Computed values

α-cristobalite SiO2(101) with 4.9 Q3 silanols (single Si-OH) per nm², reaction O-H* + O-ZrCl3* → (O)2ZrCl2* + HCl (later ligand exchange; following O-H* + ZrCl4 → O-ZrCl3* + HCl; the grafted Zr is bonded to one O and one OH of the surface), in-plane supercell area 1.63 nm² / transition-state theory on RPBE//r2SCAN+rVV10 (remark: r2SCAN+rVV10 missed its lab check on barriers) / log10 of the rate constant of crossing the barrier in s⁻¹ (100 °C): 6.5 / log10 of the rate constant of crossing the barrier in s⁻¹ (200 °C): 7.9 / log10 of the rate constant of crossing the barrier in s⁻¹ (300 °C): 8.8 / log10 of the rate constant of crossing the barrier in s⁻¹ (400 °C): 9.4